DFT results

| Formula | Space group | Method | Remark | Result |
|---|---|---|---|---|
| CCl2F2 | Fdd2 | r2SCAN+rVV10 | - | calculated smallest valence-to-conduction band separation at the same k-point 5.98 eV |
| Y2O2S | Amm2 | DFT-r2SCAN | - | magnetization M 0.00 μB/atom |
| rhombohedral LuLiSe₂ | #166 | DFT-r2SCAN | - | atomic volume 22.3 Å3/atom |
| NbB4 | C2/m | DFT-PBE | - | magnetization M 0.00 μB/atom |
| orthorhombic Pd₃Cs₂Se₄ | #69 | DFT-r2SCAN | - | mass density 5.62 g/cc; energy above the convex hull of competing phases -85 meV per atom; energy of cohesion 3.51 eV per atom |
| hexagonal TaUN₂ | #187 | DFT-r2SCAN | - | atomic volume 12.5 Å3/atom |
| monoclinic Ca₂V₂O₇ (calcium pyrovanadate) | #12 | DFT-r2SCAN | - | shear modulus 32 GPa; elastic modulus (E) 84 GPa |
| PbOsO3 | Fd-3m | DFT-r2SCAN | - | formation enthalpy -1.13 eV per atom |
| rhombohedral Bi₇SnIn | #166 | DFT-r2SCAN | - | atomic volume 37.0 Å3/atom |
| tetragonal Be₂Au₂CuIr | #123 | DFT-r2SCAN | - | magnetization M 0.00 μB/atom |
| Zr5TiAl2 | I4/mmm | DFT-r2SCAN | - | largest atomic magnetic moment 0.79 μB; magnetisation μ0M 0.00 T; magnitude of the spin polarisation of the Fermi-level density of states 0.0 %; energy of the lowest non-ferromagnetic order relative to the ferromagnetic state -19 meV per magnetic atom |
| cubic Cr₂GaSe₄ | #227 | DFT-PBE | - | atomic volume 22.1 Å3/atom |
| orthorhombic InPtSr | #62 | DFT-r2SCAN | - | formation enthalpy -0.88 eV per atom |
| NaNi2Mo2O10H3 | C2/m | r2SCAN+U | - | magnetization M 0.00 μB/atom |
| rhombohedral Pt₃K₃Sb₂ | #166 | r2SCAN+rVV10 | - | formation enthalpy -0.43 eV per atom |
| hexagonal Be₃Eu₄Si₅ | #187 | DFT-r2SCAN | - | atomic volume 19.9 Å3/atom |
| NdMg7 | Pmmn | DFT-PBE | - | incompressibility 37 GPa |
| UOs | Pmma | DFT-r2SCAN | - | shear modulus 72 GPa; elastic modulus (E) 195 GPa |
| Li2SiF6 | P21212 | DFT-PBE | - | magnetization M 0.00 μB/atom |
| V3Mo2F12 | P-31m | r2SCAN+U | the magnetic order is undecided | largest atomic magnetic moment 2.27 μB; magnetisation μ0M 0.14 T; energy of the lowest non-ferromagnetic order relative to the ferromagnetic state -58 meV per magnetic atom |
| Co3CdN | Pm-3m | DFT-PBE | - | formation enthalpy 0.04 eV per atom |
| monoclinic Al₄YLu₃O₁₂ | #6 | DFT-r2SCAN | - | atomic volume 10.0 Å3/atom |
| orthorhombic GaCa₂Se | #63 | DFT-r2SCAN | - | formation enthalpy -1.40 eV per atom |
| hexagonal Ta₂LuB₆ | #191 | DFT-r2SCAN | - | shear modulus 227.9 GPa; elastic modulus (E) 534 GPa |